Within DFT (r2SCAN), W at the (11-23)[1-100] symmetric tilt grain boundary in hcp Ru (substituting for Ru 0.6 Å from the boundary plane, one solute atom per 0.83 nm²) (remark: this method missed its lab check) is found to have a segregation energy from substitutional solution in bulk ruthenium (negative when the solute is bound) of -0.24 eV.